Simulation summary

crystal	system	theory	remark	result
SiH4* → SiH3* + H* on Rh(111) with 2.5 Me-amd per nm²	1.57 nm² cell, Me-amd: N,N'-dimethylacetamidinate	optB88-vdW//rev-vdW-DF2	the same calculation in rev-vdW-DF2 missed its lab check on clean surfaces' barriers; it may split as it lands; the path may rise further; only an estimate, as no saddle converged	activation barrier from the adsorbed reactant 0.08 eV
reaction MoCp(CO)2(NO)* → MoCp(CO)2* + NO* on Mo(110) precovered with 9.1 CO per nm²	surface cell area 1.75 nm²	RPBE//rev-vdW-DF2	an adsorbed state may be short-lived; the barrier may be too high, as the path starts above the reactants' lowest state; the saddle has no imaginary mode on a rigid slab; a lower path, on which other bonds change too, may exist	activation barrier from the adsorbed reactant 1.89 eV
reaction Ir(C2H4)2(Cp)* → Ir(C2H4)(Cp)* + C2H4* on Ir(211) precovered with 7.7 O per nm²	surface cell area 1.82 nm²	rev-vdW-DF2	this method missed its lab check on clean surfaces' barriers	activation barrier from the adsorbed reactant 0.89 eV; energy of the transition state relative to the gas-phase reactant -1.07 eV
the reaction Al(CH3CH(CH2)CH3)2(Me-amd)* → Al(CH3CH(CH2)CH3)2* + Me-amd* on Al/Cu-terminated θ-CuAl2(101)	Me-amd: N,N'-dimethylacetamidinate	RPBE//rev-vdW-DF2	the reactant is unbound in this method, so this means little	activation barrier from the adsorbed reactant 0.27 eV
the reaction Ru(cymene)(tmm)* → Ru(tmm)* + cymene* on Ru(0001) precovered with 10.1 H per nm²	1.59 nm² cell, cymene: p-cymene, tmm: trimethylenemethane	rev-vdW-DF2	this method missed its lab check on clean surfaces' barriers; the search may have missed a lower arrangement of the layer; DFT didn't follow the whole path	activation barrier from the adsorbed reactant 1.05 eV
loss of one F atom from adsorbed Al(C2H5)F to the surface, forming Al(C2H5)* and F*, on Al-terminated NiAl(100)	-	r2SCAN+rVV10//rev-vdW-DF2	the same calculation in rev-vdW-DF2 missed its lab check	activation barrier from the adsorbed reactant 0.49 eV
reaction NiCp2* → Ni(Cp)* + (Cp)* on Ni/Si-terminated NiSi(111) precovered with 3.9 I per nm²	surface cell area 1.54 nm²	optB88-vdW//rev-vdW-DF2	the same calculation in rev-vdW-DF2 missed its lab check on clean surfaces' barriers; the layer rearranges into a higher form than its reference, and a lower one may exist; DFT didn't follow the whole path	activation barrier from the adsorbed reactant 1.17 eV
the reaction Ru(acac)3* → Ru(CH3C(O)CC(CH3)O)(acac)2* + H* on Al-terminated RuAl(100) precovered with 14.9 Al per nm²	1.61 nm² cell, acac: acetylacetonate	optB88-vdW//rev-vdW-DF2	the same calculation in rev-vdW-DF2 missed its lab check on clean surfaces' barriers; the barrier may be far too high, as the path may not begin at the reactant's lowest pose; the layer is metastable; the barrier may be too low, as DFT didn't follow the whole path	activation barrier from the adsorbed reactant 1.93 eV; energy of the transition state relative to the gas-phase reactant -2.34 eV
Si2Cl6* → SiCl2SiCl3* + Cl* step on CoSi2(111) with Si termination and 3.4 Cp per nm² preadsorbed	surface cell area 1.49 nm²	r2SCAN+rVV10//rev-vdW-DF2	the same calculation in rev-vdW-DF2 missed its lab check on clean surfaces' barriers; the surface itself rearranges; the search may have missed a lower arrangement of the layer; the barrier may be too low, as DFT didn't follow the whole path	activation barrier from the adsorbed reactant 1.42 eV; energy of the transition state relative to the gas-phase reactant 0.80 eV